Computed values

Al2O3, recoiling Al atom, corundum structure, bonded to 6 O, 190-atom cell at 0 K, kicked about 3° off [0001], 46° from pointing at a bonded neighbour, on a line that passes 0.1 Å from the Al atom 2.6 Å ahead, one trajectory after a recoil of 42.8 eV
functional: r²SCAN molecular dynamics
remark: an atom ends near the limit at which its site counts as vacant
number of surviving Al vacancies: 1
number of surviving O vacancies: 0.00

AlF3, recoiling F atom, α-AlF3 structure, bonded to 2 Al, 176-atom cell at 0 K, kicked along [0.7 0.3 -1 0.95], 28° from pointing at a bonded neighbour, on a line that passes 0.8 Å from the F atom 5.0 Å ahead, one trajectory after a recoil of 42.8 eV
functional: r²SCAN molecular dynamics
number of surviving Al vacancies: 0.00
number of surviving F vacancies: 1
number of surviving interstitials, off-site atoms and antisites: 2
N_repl (same-species replacements): 0.00
final distance of the primary recoil atom from its original lattice site: 4.0 Å

AlN in P6₃mc, primary Al recoil, WZ, PKA coordinated by 4 N, 192 atoms, 0 K, [-0.73 1 -0.27 -0.28] recoil, 43° to a PKA→bonded neighbor vector, impact parameter b = 1.0 Å for N 3.5 Å downrange, single run, E_PKA = 88.7 eV
functional: r²SCAN molecular dynamics
number of surviving Al vacancies: 1
number of surviving N vacancies: 0.00
number of surviving interstitials, off-site atoms and antisites: 3
N_repl (same-species replacements): 1
final distance of the primary recoil atom from its original lattice site: 3.2 Å